DFT results

## low-density amorphous structure of InGaZnO4 at 4.75 grams per cubic centimetre, O atom (neighbours Ga at 1.96 Å (which has 5 O), In at 2.07 Å (5 O), In at 2.12 Å (4 O); H at 2.26 Å; 2.26 Å from the defect) at interstitial H (charge 0; as H on metal; nearest metals Zn at 1.8 Å, Zn at 1.8 Å, In at 2.7 Å, Ga at 2.9 Å and In at 3.1 Å)
LAK on r2SCAN geometries results
remark: a learned potential made the glass; the structure isn't a minimum in HSE06; this form is never the stable one in HSE06
¹⁷O Fermi contact term: -37.1 MHz
principal ¹⁷O HFCC (smallest in magnitude): -18.0 MHz
intermediate-magnitude principal value of the ¹⁷O hyperfine tensor: -18.3 MHz
largest-magnitude principal value of the ¹⁷O hyperfine tensor: -75.1 MHz